Calculated properties

Formula & Symmetry & System & Method & Remark & Result \\
\hline
5-layer stack of H-MoTe2 in AbA CaC BcB CaC AbA stacking & - & sites lettered from the bottom, anions in capitals & LDA & not checked against measurements & a (fixed at the monolayer value) 3.465 Å; out-of-plane potential difference (top minus bottom, in vacuum) 0.0 mV; out-of-plane 2D polarization (positive upward) 0.000 pC/m \\
WO3 & #14 & manganese at an interstitial site & HSE06 & - & shortest Mn–O bond length, q = +7 1.85 Å; shortest Mn–O bond length, q = +4 1.86 Å; shortest Mn–O bond length, q = +3 1.91 Å; shortest Mn–O bond length, q = +2 2.13 Å; shortest Mn–O bond length, q = +1 2.09 Å \\
Ru(0001) with a quarter monolayer of atomic oxygen adsorbed at hcp hollows in a (2×2) arrangement & - & C atom (bonded to 3 H and C; one of 3 alike) of intact adsorbed (2,4-dimethylpentadienyl)(ethylcyclopentadienyl)ruthenium, coverage 0.99 per nm² & r2SCAN ΔSCF on r2SCAN+rVV10 geometries & not checked against measurements; the hole is probably overscreened in this small cell & core-level C 1s binding-energy shift (relative to C bonded to 3 H and C in gaseous Ru(EtCp)(dmpd), C-C 1.50 Å, after adding the adsorbate-free surface's work function) -0.15 eV; final-state (screening) part of the C 1s shift (relative to C bonded to 3 H and C in gaseous Ru(EtCp)(dmpd), C-C 1.50 Å, after adding the adsorbate-free surface's work function) -1.70 eV \\
InP & - & fluorine substitutional on phosphorus, charge +2, F relaxed off the site & PBEsol (partly with r2SCAN force constants) + T-matrix & not checked against measurements; the defect's scattering is probably a little low; a charged defect's resonance can depend on the cell's size; rough, as an atom is too loosely held to be harmonic & f_res,min from the phonon scattering phase shifts, sharp or broad resonance 1.0 THz \\
S in a subsurface interstitial site below the mixed Si–Ti terminated (131) face of C54-phase TiSi2 & - & axes a < b < c, 1.4 S atoms/nm², most stable site 2.15 to 4.3 Å deep & BEEF-vdW on rescaled rev-vdW-DF2 geometries & the same calculation in rev-vdW-DF2 missed its lab check on pure metals; a host atom moved far off its site; metastable, as a structure with a displaced host atom lies over 1 eV lower & absorption energy E_abs (S from gaseous H2S minus H2, negative values exothermic) 2.95 eV; energy relative to the S adatom 5.18 eV \\
amorphous In-Ga-Zn oxide (In:Ga:Zn = 4:1:1) & - & O atom (bonded to 2 In and 1 Zn at 2.06 to 2.20 Å), defect-free, quenched sample 7 & r2SCAN with semicore states & such values missed their lab check; a learned potential made the glass & C_Q(¹⁷O) -3.14 MHz \\
clean Al(111) & - & Cl atom (bonded to Al of the surface) of the adsorbed product of the step TiCl4 → TiCl3* + Cl*, coverage 0.91 per nm² & r2SCAN ΔSCF on r2SCAN+rVV10 geometries & its lab check passed, but had no case like this; the product may have lower forms & Cl 2p3/2 binding energy (referenced to the Fermi level, calibrated to one measured line) 198.11 eV \\
clean W(110) & - & band of the W-C stretch of CH bonded to two C and W (mixed with the skeletal bend at CH bonded to two C and three W; bend of CH bonded to two C and W; the higher in wavenumber of 2 such; one mode per cell) at the reacting site after the step RuCp2 → Ru(C5H5)* + C5H5*, 1.1 nm² cell & PBEsol & such values missed their lab check in r2SCAN+rVV10; the product may have lower forms & harmonic frequency ω 623 1/cm \\
clean Mo(110) & - & band of the torsion of CH3 bonded to C (one mode per cell) at the reacting site after the step Ru(dmbd)(CO)3 → Ru(dmbd)(CO)2* + CO* (dmbd = 2,3-dimethylbutadiene), 1.1 nm² cell & PBEsol & not checked against measurements; the product may have lower forms & integrated IR absorption intensity per cell, polarised along the surface normal 0.0 km/mol \\
V_Si near the interface of HfO2/SiO2 on Si(110) & - & 6.5 Å into the Si from interface 1, the upper (110) face of Si against SiO2, at a site bonded to 4 Si & TASK & one site in one model; one charge is only metastable; a nearby site is lower; a lower state of another sort isn't counted; a broken-symmetry spin state; the same calculation in HSE06 missed its lab check & E(+1/0) − E_V, with E_V of Si -0.05 eV \\
bare Cu(111) & - & O atom (bonded to C; one of 3 alike) of intact adsorbed tricarbonyl(1,3-cyclohexadiene)ruthenium, coverage 1.14 per nm² & PBEsol ΔSCF on r2SCAN+rVV10 geometries & not checked against measurements; partly dissociated, with a bond stretched by over 18%; at best metastable, as a reacted form is lower & core-level O 1s binding-energy shift (relative to O bonded to C in gaseous Ru(chd)(CO)3, after adding the adsorbate-free surface's work function) -2.31 eV \\
a-In-Ga-O (cation ratio In:Ga = 1:1) & - & O atom (bonded to 1 In and 2 Ga; 3.90 Å from the defect) at an O vacancy holding one H (charge -1; as H on metal; the missing O was bonded to 2 In and 1 Ga; nearest metals Ga at 1.5 Å, In at 1.8 Å, In at 2.3 Å, Ga at 3.0 Å and Ga at 3.3 Å) & HSE06 on r2SCAN geometries & such values missed their lab check; a learned potential made the glass; it may ionize in a larger cell; metals trap two of the electrons, and in HSE06 such forms are almost never as stable as charge +1 & C_Q(¹⁷O) 6.09 MHz \\
a free-standing (001) film of 6 cation layers cut from polar orthorhombic (Pca21) ZrO2 & - & polar axis c, with 2 × (O added as a peroxide) on each face per 27 Å² cell, faces named by its polarization as cut & r2SCAN on r2SCAN+rVV10 geometries & not checked against measurements; the film left that phase as it relaxed, and what it became depends on the search; rough, as the bare film leaves this phase & ΔE_rxn for bare film + O2 → surface peroxide, per O added (negative if exothermic) 0.324 eV \\
hydroxylated (-111) face of monoclinic-phase HfO2 bearing 2.3 terminal and 2.3 bridging OH groups per square nanometer & - & C atom (bonded to 3 F and C; one of 2 alike) of intact adsorbed hexafluoroacetylacetone (enol), coverage 0.76 per nm² & HSE06 ΔSCF on r2SCAN+rVV10 geometries & not checked against measurements; at best metastable, as a reacted form is lower; a bond of the surface opens & carbon 1s core-level shift relative to C bonded to 3 F and C in hexafluoroacetylacetone vapour, averaged over 2 such atoms -1.42 eV \\
zinc-blende AlP & - & gold substitutional on aluminum & r2SCAN & - & shortest Au–P bond length, q = -1 2.42 Å; off-centre displacement of the Au atom at charge -1 0.09 Å; shortest Au–P bond length, q = -2 2.41 Å; off-centre displacement of the Au atom at charge -2 0.08 Å \\
SiO2(101) (α-cristobalite, 4.9 single silanols/nm²) & - & band of the antisymmetric C-H stretch of CH3 bonded to Si (6 modes per cell) at the reacting site before the step O-SiMe3* + SiH(NMe2)3 → O-SiH(NMe2)2* + SiMe3(NMe2) (earlier: SiMe3(NMe2) binds at O-H and loses NMe2 as HNMe2), 1.6 nm² cell & rev-vdW-DF2 & not checked against measurements & integrated IR absorption intensity per cell, polarised along the surface normal 14 km/mol \\
Cl-covered Ge(001)-2×1 & - & reaction BH3(g) + Cl* → BH2* + HCl(g) (exchange with a surface group; the two bonds swap partners) at a surface Sn atom next to Ge, 2.56 nm² cell & ωB97M-V//r2SCAN+rVV10 & not checked against measurements; the saddle covers only part of the step & activation barrier relative to the adsorbed state 0.90 eV; TS energy vs. separated reactants 0.43 eV; overall energy barrier including desorption (largest rise from any state to a later one) 0.90 eV \\
a-In-Ga-O (cation ratio In:Ga = 1:5) & - & In atom (bonded to 6 O; 2.55 Å from the defect) at interstitial H (charge -1; as a hydroxyl; nearest metals In at 2.5 Å, Ga at 2.6 Å, Ga at 2.6 Å, In at 3.0 Å and Ga at 3.2 Å) & HSE06 on r2SCAN geometries & such values missed their lab check, which had only other elements; a learned potential made the glass; metals trap two of the electrons, and in HSE06 such forms are almost never as stable as charge +1 & ¹¹⁵In NMR quadrupolar coupling parameter C_Q 187 MHz \\
AlN & - & carbon–magnesium defect pair (C_N–Mg_Al), charge 0, spin 1, about Cs symmetry, nucleus: C with 3 Al at 1.95 to 2.03 Å and 1 Mg at 2.24 Å, part of the defect and with the most spin & PBEsol on HSE06 geometries & the ground state is unsure & isotropic HFCC for ¹³C 25.8 MHz; ¹³C anisotropic hyperfine parameter b (A∥ = a + 2b) -26.1 MHz; net unpaired spin inside the atomic Voronoi polyhedron 1.146 electrons \\
perovskite (SrZrO3)_8 cell with Sc occupying 1 and Ta occupying 1 of the Zr positions & - & lowest arrangement found, stress-free, space group P-1, pseudocubic axes a ≤ b ≤ c, single domain at 0 K and fixed strain & LDA & not checked against measurements & differential permittivity along c averaged over fields from −1 to +1 MV/cm 33.1; P_c(E_c = 1 MV/cm) − P_c(0) for a field along c 2.84 μC cm⁻²; energy stored per unit volume in a 1 MV/cm field parallel to c 1.42 J/cm³ \\
Sn at the coincidence interface of Rh(111) with β-Si3N4(0001) & - & substituting on the most compressed Rh site, one solute atom per 1.56 nm², matched at 25:3 surface cells, rotated by 30°, Si3N4 strained by 2% and 2% & r2SCAN & not checked against measurements; an idealized interface, with no sites tried inside the Si3N4 & E_seg vs. substitutional solute in bulk Rh (E_seg < 0: segregation favored) 0.43 eV \\
Al(C2H5)3Br adsorbed on Al-terminated D023-ZrAl3(110) & - & - & rev-vdW-DF2 & - & shortest adsorbate-to-substrate Br–Al bond distance 2.51 Å; shortest adsorbate-to-substrate C–Al bond distance 2.49 Å; internal Al-Br bond length of the adsorbate 2.60 Å; d_max(Al-C) within the adsorbate 2.04 Å; longest C-C bond length in the adsorbate 1.54 Å \\
a-In-Zn-O (cation ratio In:Zn = 1:5) & - & O atom (bonded to 1 In and 3 Zn; 3.86 Å from the defect) at an O vacancy holding one H (charge -1; as H on metal; the missing O was bonded to 1 In and 3 Zn; nearest metals Zn at 1.7 Å, Zn at 1.9 Å, In at 2.1 Å, Zn at 2.6 Å and Zn at 2.9 Å) & r2SCAN & not checked against measurements; a learned potential made the glass; it may ionize in a larger cell; metals trap two of the electrons, and in HSE06 such forms are almost never as stable as charge +1; without the cell's charged background, about 0.2 eV higher per unit of positive charge; with the core hole its sign may differ & initial-state O 1s core-level shift (CLS) from the mean O binding energy in the defect-free film -0.20 eV; change in the atom's initial-state O 1s binding energy on introducing the defect 0.01 eV \\
YAl3N4 & #8 & beryllium substitutional on aluminum, an ordered alloy, on the 2a site with 4 N neighbours at a mean 1.92 Å & HSE06 & the carriers may be the host's own; a charge may not be stable; the host's gap may be too narrow; not checked against measurements & (+3/+2) level relative to the valence band maximum 0.42 eV; (+3/+2) level's depth below the conduction band minimum 3.31 eV \\
P-doped amorphous SiO2 (PSG) with eight Si atoms for every P atom (simulation cell Si32P4O74) & - & reaction P-O + HBr → P-Br + H-O of one molecule with one P-O bond, lowest found in a search over such bonds & rev-vdW-DF2 on r2SCAN+rVV10 geometries & the same calculation in r2SCAN+rVV10 missed its lab check on reaction energies; the glass is a bond-switching model & energy of reaction from the separated gas molecule and glass, negative when energetically favored -0.16 eV \\
W on Hf's site near the interface of monoclinic HfO2(001) on amorphous SiO2 & - & 1.1 Å into the monoclinic HfO2 from interface 2, at a site bonded to 7 O & r2SCAN & one site in one model; the same calculation in HSE06 missed its lab check & Hubbard U of the defect level, U_eff, with q = +1 as the middle charge state 0.60 eV; Hubbard U of the defect level, U_eff, with q = 0 as the middle charge state 1.33 eV \\
h-BN & #194 & beryllium–beryllium defect pair (Be_B–Be_B), at the measured lattice, charge 0, spin 1, about C1 symmetry, nucleus: Be with 3 N at 1.55 to 1.59 Å, part of the defect, 1.59 Å from the atom with the most spin & HSE06 & - & isotropic part of the beryllium-9 hyperfine coupling tensor 2.46 MHz; ⁹Be anisotropic hyperfine parameter b (A∥ = a + 2b) -0.86 MHz; C_Q(⁹Be) 2.40 MHz; quadrupolar asymmetry parameter η_Q 0.29; net unpaired spin inside the atomic Voronoi polyhedron 0.015 electrons; s contribution to the site's PAW-sphere spin magnetisation -0.003 electrons \\
oxygen-doped SiGe (F-43m) with a dopant concentration of 7.3×10²⁰ atoms/cm³ (3.12% of the silicon replaced) & - & ordered alloy, periodic array of neutral dopants, at the undoped r2SCAN lattice, site symmetry 3m, no spin-orbit coupling & TASK on r2SCAN geometries & not checked against measurements; another form is close in energy, and other methods may prefer it & shift of the valence band maximum on doping, referenced to the host atomic cores -0.119 eV; unfolded spectral weight of the valence band maximum 82 %; O character of the VBM 1.9 %; ΔE_C on doping (host-core aligned) 0.098 eV; unfolded spectral weight of the conduction band minimum 81 %; O character at the bottom of the conduction band 1.1 % \\
H-Si(110) surface with each top Si atom singly terminated & - & etch step Cl2(g) → Cl (on the site's neighbour Si) + Cl (on the site's own Si), with the surface's Si-Si parted (the first reaction of Cl2 near the Si-Si back bond of (*Si)(*SiH)2SiH), 1.25 nm² cell & transition-state theory on r2SCAN+rVV10 & this method missed its lab check on barriers; another bond may react more easily & log10 of the rate of passage through the TS in s⁻¹ per free site from the gas-phase reactant at 1 Torr and 25 °C -4.3; log10 of the rate of passage through the TS in s⁻¹ per free site from the gas-phase reactant at 1 Torr and 250 °C -1.2; log10 of the rate of passage through the TS in s⁻¹ per free site from the gas-phase reactant at 1 Torr and 600 °C 0.6; log₁₀ of the surface reaction rate constant k (s⁻¹) from the adsorbed state at 25 °C 2.1; log₁₀ of the surface reaction rate constant k (s⁻¹) from the adsorbed state at 250 °C 6.5 \\
a-In–Ga–Zn–O with cation ratio In:Ga:Zn = 1:3:6 & - & O atom (bonded to 1 In, 1 Ga and 1 Zn at 1.89 to 2.07 Å), defect-free, quenched sample 5 & LAK on r2SCAN geometries & such values missed their lab check; a learned potential made the glass & C_Q(¹⁷O) 3.61 MHz \\
ZnSe & - & gold substitutional on zinc, charge -1, atom: Se with 3 Zn at 2.41 Å and 1 Au at 2.58 Å, 2.6 Å from the defect & r2SCAN ΔSCF & such values missed their lab check, which had only other elements & binding-energy shift of the Se 3d photoemission peak from its position in the defect-free material -0.68 eV; Se 3d initial-state CLS vs. defect-free bulk -0.60 eV; final-state contribution to the Se 3d core-level shift relative to the perfect crystal -0.08 eV \\
gaseous Mo(allyl)(CO)2 & - & name: (allyl)dicarbonylmolybdenum & G0W0@ωB97X-D3(BJ)//ωB97X-D3(BJ) & not checked against measurements; a ground state's spin is unsure & BE of occupied level 7 (levels counted from the highest, degeneracies grouped) 13.3 eV; BE of occupied level 8 (levels counted from the highest, degeneracies grouped) 13.6 eV; BE of occupied level 9 (levels counted from the highest, degeneracies grouped) 14.0 eV; BE of occupied level 10 (levels counted from the highest, degeneracies grouped) 14.2 eV; BE of occupied level 11 (levels counted from the highest, degeneracies grouped) 14.7 eV; BE of occupied level 12 (levels counted from the highest, degeneracies grouped) 14.9 eV \\